According to r²SCAN+U, FeBaF4 (Cmc21) has a shear modulus of 24 GPa and a Young's modulus of 64 GPa.

According to DFT-r2SCAN, InRhTb (P-62m) has a shear modulus of 33 GPa and a Young's modulus of 90 GPa.

According to DFT-r2SCAN, AlAu6Mg8 (R-3) has a shear modulus of 35 GPa and a Young's modulus of 92 GPa.

At the DFT-r2SCAN level, AgCu3 (P4/nmm) shows a shear modulus of 33 GPa and a Young's modulus of 91 GPa.

At the DFT-r2SCAN level, Sc2SbSe (Pmmn) shows a shear modulus of 48 GPa and a Young's modulus of 119 GPa.

According to DFT-r2SCAN, Cu3Ir (Pnma) has a shear modulus of 70 GPa and a Young's modulus of 188 GPa.

According to r²SCAN+rVV10, SnHfTe3 (Pnma) has a shear modulus of 15 GPa and a Young's modulus of 37 GPa.

According to DFT-r2SCAN, PdTi2C (P63/mmc) has a shear modulus of 62 GPa and a Young's modulus of 167 GPa.

At the r²SCAN+rVV10 level, TlPb3Se4 (Cmmm) shows a shear modulus of 20 GPa and a Young's modulus of 53 GPa.

According to DFT-r2SCAN, Pt8Nd2Si (Amm2) has a shear modulus of 65 GPa and a Young's modulus of 175 GPa.

According to DFT-r2SCAN, L12-ordered Pt3Co has a shear modulus of 96 GPa and a Young's modulus of 255 GPa.

At the r²SCAN+U level, Fe3VP4O16 (Pm) shows a shear modulus of 53 GPa and a Young's modulus of 124 GPa.